First-principles data

YScO3 (space group Ibca), interstitial Cu; r2SCAN, against HSE06's band edges; donor ionization energy ΔED from the conduction band edge 0.99 eV; acceptor level above the VBM 4.62 eV; distance of the deepest charge transition level from the closer band edge 1.61 eV
Ba5CaTa36O96 (space group C2); HSE06 hybrid DFT; calculated electronic band gap Eg with SOC included 3.80 eV
Ba2La2O5 (space group Pnma), (141) face; r2SCAN meta-GGA; ionization energy 3.68 eV
Cs3TeF (space group Pm-3m); r2SCAN+rVV10; atomic volume 38.5 Å^3/atom
La4PtSe3 (space group Cmmm); r2SCAN+rVV10 (remark: another defect is cheaper); energy cost of the most favourable interchange of two atoms of different species 7.09 eV
RbBaTaS4 (space group Pnma), gap: HSE06, wavelength: 589, thickness: 500; r2SCAN with independent particles and HSE06's gap, at long wavelengths; n(0) (IPA) 2.16; IPA birefringence Δn(0) in the static limit 0.017
ZrGeTe4 (space group Cmc21), (010) face; r2SCAN+rVV10; semi-local DFT electron affinity (EA) 4.29 eV; E_vac − E_VBM (semilocal DFT) 4.60 eV
Ta2NiAs (space group P21/m); r2SCAN meta-GGA; rigidity modulus 101 GPa; Young's modulus 263 GPa
LiNi4Cu7 (space group P4mm), face: (1 1 3); RPBE (remark: on (113)); RPBE potential of zero charge U_PZC -0.57 V; electrochemical double layer capacitance per unit area at the RPBE level 17.1 μF/cm²
Ti6C3O2 (space group C2/m), (001) face; r2SCAN meta-GGA; surface energy 1.95 J m⁻²
HgCdTeS (space group Pna21); HSE06 hybrid DFT; calculated direct band gap 1.07 eV
Ti4VN4 (space group I4/m); r2SCAN meta-GGA; rigidity modulus 155 GPa; Young's modulus 378 GPa
Ta3CoAl2C (space group Fd-3m); r2SCAN meta-GGA; net magnetization 0.00 Bohr magnetons per atom
Ru4Rh5 (space group R-3m); r2SCAN meta-GGA; crystallographic density Dx 12.44 g/cm³; decomposition energy ΔEd (compound minus competing phases) 10 meV/atom; cohesive energy per atom 5.82 eV/atom; total DOS at the Fermi energy 1.02 per eV per atom
CdTi3N2 (space group P63/mmc), (10-11) face; r2SCAN meta-GGA; surface energy 1.83 J m⁻²
YHfSn (space group I4/mmm); GGA-PBEsol; surface energy weighted by Wulff facet area fractions 1.17 J m⁻²; area fraction of the dominant facet family in the Wulff shape 44 %; equilibrium crystal shape (ECS) flatness 1.58; crystal elongation from the Wulff construction 1; equilibrium crystal shape (ECS) sphericity Ψ 0.88; ΔEf (5 nm particle) -0.321 eV/atom